Q: What does DFT (r2SCAN) give for monoclinic Sr₄ZnO₅ [P2₁]?
A: The net magnetic moment μ is 0.00 μB per atom.